Computed values

Crystal	Symmetry	Method	Remark	Result
Fe15Pd	Pm-3m	r2SCAN meta-GGA	-	optical absorption per unit volume of a small spherical particle in water between 400 and 700 nm 16 μm²/μm³; optical absorption per unit volume of a small spherical particle in water between 700 and 1350 nm 5.8 μm²/μm³
Fe2VGa	P4/mmm	r2SCAN meta-GGA	-	NN Fe–V separation 2.48 angstrom; NN Fe–Ga separation 2.52 angstrom
La3Fe7Ga2	R-3m	r2SCAN meta-GGA	metallic, and in good metals electrons carry most of the heat	B/G 2.13; longitudinal acoustic velocity 4.25 km/s; shear wave velocity 2.28 km/s; mean sound velocity v_m 2.55 km/s; Debye temperature (Θ_D) 292 K; amorphous limit of the lattice thermal conductivity 0.73 W m⁻¹ K⁻¹
wurtzite gallium arsenide	P63mc	r2SCAN meta-GGA	-	average QTAIM atomic volume of Ga 16.6 Å^3; average QTAIM atomic volume of As 28.9 Å^3
Zr4PdAg	Cmmm	r2SCAN meta-GGA	-	ε_1 at 633 nm -5.7; imaginary part of the dielectric constant at a wavelength of 633 nm 31
NbIrIn	P-62m	r2SCAN meta-GGA	-	L* value 81; colour parameter a* -2; CIE 1976 b* coordinate 3; C* 4
TaRh2Pt6	P42/mnm	r2SCAN meta-GGA	-	worst-axis resistivity scaling figure of merit ρ_0 × λ 10.2 ×10⁻¹⁶ Ω m²
Ag4Sn3Se8	R-3m	r²SCAN+rVV10	-	NN Ag–Se separation 2.53 angstrom; shortest Ag–Ag distance 2.72 angstrom; NN Sn–Se separation 2.72 angstrom